{"formula": "Os2Ir3Be4", "sg": "I4/mmm", "xc": "r²SCAN", "E_form [eV/atom]": -0.45}
{"formula": "KFe4AsTe3", "sg": "Amm2", "xc": "r2SCAN linear response, Monte Carlo", "AFM transition temperature T_N from linear-response Jij [K]": 656}
{"formula": "UOs2", "sg": "Fd-3m", "xc": "PBE", "net spin moment [μ_B/atom]": 0.54}
{"formula": "Li2SrGeSe4", "sg": "I-42m", "xc": "r²SCAN", "mass density [g/cm^3]": 4.19, "formation energy with respect to competing phases [meV per atom]": -34, "E_coh per atom [eV/atom]": 3.67}
{"formula": "LiMn2NS", "sg": "P4/mmm", "xc": "r²SCAN", "computed band gap [eV]": 0.68}
{"formula": "CrF2", "sg": "I4/mcm", "case": "transition: Néel", "xc": "r2SCAN+U fit to orders", "Weiss temperature θ from a fit to spin-configuration energies [K]": -854, "magnon bandwidth from energy mapping [meV]": 93, "spin-wave velocity vsw from exchange constants fitted to different magnetic orders [km s⁻¹]": 39.7}
{"formula": "KTlTe2", "sg": "I4/mcm", "xc": "HSE06", "computed smallest valence-to-conduction band separation at the same k-point [eV]": 0.96}
{"formula": "MgNiO2", "sg": "Fd-3m", "xc": "r²SCAN", "net spin moment [μ_B/atom]": 0.50}